DFT results

Substitutional rhodium on the hafnium site (Rh_{Hf}) in monoclinic HfO2 (net spin 1 μB at charge -2 and 0 μB at charge -3, in a metastable form at charge -2) was studied in r²SCAN (remark: such barriers missed their lab check, and real ones can be far lower), where its ΔE_b for electron capture, q = -2 (classical, from potential energy curves along the configuration coordinate) equals 0.05 eV and its Marcus electron-capture barrier, q = -2 equals 0.04 eV.